Simulation summary

## Ca<sub>2</sub>CdZnSe<sub>4</sub> (Fmm2)
hybrid DFT (HSE06) results
onset of strong absorption (10 per μm): 3.668 eV
reflectance at 589 nm: 16.08 %
refractive index at 589 nm: 2.339
extinction coefficient at 589 nm: 0.000
refractive index at 193 nm: 1.796
extinction coefficient at 193 nm: 1.544

## TaCo2 (Fd-3m), spins ferromagnetic
OFR2 results
formation energy: -0.22 eV per atom

## MgHfN<sub>2</sub> (P3m1)
hybrid DFT (HSE06) results
bulk modulus: 185 GPa

## La3Ag2NiSn3 (P-62m)
DFT (r2SCAN) results
formation energy: -0.58 eV per atom

## LaIr2Zn2 (I4/mmm)
hybrid DFT (HSE06) results
lowest optical phonon at the zone centre (negative if imaginary): 29.47 cm⁻¹

## LiScInAl (Pmmm)
PET-OMAD-S (machine-learned potential) results
remark: doubtful: it relaxed to a cell whose proportions differ from the given one's by over 8%; without LO-TO splitting
highest zone-center phonon frequency: 358 cm⁻¹

## H<sub>5</sub>PCl<sub>2</sub> (Imm2)
r2SCAN+D3(BJ) results
mean electron effective mass: 0.50 electron masses

## CH<sub>8</sub>N<sub>4</sub>O<sub>4</sub>S (P-1)
optB88-vdW results
remark: doubtful
mean electron effective mass: 5.98 electron masses

## Ti2CoRuGe2 (titanium cobalt ruthenium germanide) (No. 26)
DFT (r2SCAN) results
density of states within about 0.4 eV of the Fermi level: 0.647 states/eV per atom
shear modulus (Hill average): 71.52 GPa
Young's modulus (Hill average): 188.8 GPa
Poisson's ratio (Hill average): 0.320
longitudinal speed of sound in a polycrystal: 5.920 km/s
transverse speed of sound in a polycrystal: 3.046 km/s

## coesite (SiO<sub>2</sub>), -1.6% strain applied along the [001] axis
DFT-PBEsol results
hole mass (harmonic mean over directions): 3.373 m_e
energy relative to the unstrained cell: 1.245 meV/atom
uniaxial stress, positive in tension: -1.840 GPa

## RbLiMoO4 (P31c)
RS-DDH results
calculated smallest direct gap: 8.110 eV

## Ta<sub>2</sub>Nb<sub>4</sub>As<sub>3</sub>N<sub>3</sub> (Cm)
PET-OMAD-S (machine-learned potential) results
bulk modulus: 228 GPa

## Cd<sub>4</sub>SSe<sub>2</sub>Te (I-42m)
PET-OMat-S (machine-learned potential) results
lowest optical phonon at the zone centre (negative if imaginary): 41.44 cm⁻¹

## Nb<sub>6</sub>MoMn (Cmmm)
DFT-PBEsol results
volume: 16.3 Å³ per atom

## SrSnS<sub>2</sub> (Amm2)
DFT-PBEsol results
formation energy: -1.34 eV per atom

## Ni2BC (Cc)
DFT (r2SCAN) results
formation energy: 0.19 eV per atom

## Ti2RuSi2 (P4/mbm), -0.8% uniaxial strain along [100]
HLE17 results
density of states within about 0.2 eV of the Fermi level: 0.650 states/eV per atom

## MgLuCu2 (Fm-3m)
PET-OMat-S (machine-learned potential) results
remark: without LO-TO splitting
highest zone-center phonon frequency: 232 cm⁻¹

## Ge2SeTe (Cm)
GW (G₀W₀@r2SCAN) results
calculated band gap: 0.71 eV

## CdGeTeO<sub>6</sub> (P-31c)
DFT (r2SCAN) results
remark: doubtful
hole mass (harmonic mean over directions): 1.243 m_e

## La<sub>2</sub>PdCu (P4/mmm)
PET-OMAD-S (machine-learned potential) results
remark: without LO-TO splitting
highest zone-center phonon frequency: 113 cm⁻¹

## Sr<sub>2</sub>VGeO<sub>6</sub> (Fm-3m), +0.75% shear, axes [001] and [110]
DFT-PBEsol results
net magnetic moment: 0.10 μB per atom

## Hf<sub>4</sub>Ru<sub>5</sub>Li (P4/mmm), at the lattice parameters of Hf<sub>4</sub>Ru<sub>5</sub>Zn
DFT-PBEsol results
remark: doubtful: the average over energy may be far from the value at the Fermi level itself, and can even change the other way
density of states within about 0.2 eV of the Fermi level: 0.701 states/eV per atom

## AlGaN<sub>2</sub> (P3m1), +1.2% strain applied along the [11-20] axis
SCAN0 results
calculated band gap: 4.70 eV